Calculated properties

We ran r2SCAN meta-GGA on an O atom (bonded to 1 In and 3 Zn; 3.75 Å from the defect) at an O vacancy (charge 0; the missing O was bonded to 1 In, 1 Ga and 1 Zn; nearest metals Ga at 1.5 Å, In at 1.9 Å, Zn at 3.0 Å, Zn at 3.4 Å and Zn at 3.7 Å) in a-InGaZnO4 (low density, 5.24 g/cc) (remark: such values missed their lab check; a learned potential made the glass) and found that its C_Q(¹⁷O) is 2.22 MHz and its asymmetry parameter η of the electric field gradient tensor is 0.61.